Calculated properties

Crystal & Symmetry & System & Functional & Remark & Electron effective mass m* [mₑ] \\
\hline
Ba2ZrPbO6 & I4/m & - & PBEsol & - & 0.37 \\
Cd$_3$Ga$_2$SnO$_8$ & Cm, #8 & - & PBE & - & 0.13 \\
MgGeCS & Pmm2, #25 & - & BLYP & doubtful & 0.43 \\
GeSb$_2$Se$_4$ & R3m, #160 & - & AM05 & doubtful: the gap is so narrow that the bands may be inverted & 0.15 \\
Mo2S3Se & Pm & - & LDA & doubtful & 0.65 \\
Sb8Te7S5 & - & sheet & r2SCAN & - & 0.16 \\
CaMgCr$_4$O$_8$ & F$\bar{4}$3m, #216 & - & PBEsol & not the ground state & 1.01 \\
Zn$_2$GaAl$_3$O$_8$ & R$\bar{3}$m, #166 & - & PBEsol & - & 0.32 \\
ScInAl$_2$O$_6$ & R3, #146 & - & vdW-DF-cx & - & 0.39 \\
In$_3$GaSe$_4$ & Pm, #6 & - & r²SCAN+D4 & - & 0.11 \\
GaB$_3$P$_4$ & P$\bar{4}$3m, #215 & - & LDA & - & 0.23 \\
ScInN$_2$ & C2/m, #12 & - & r2SCAN & - & 0.48 \\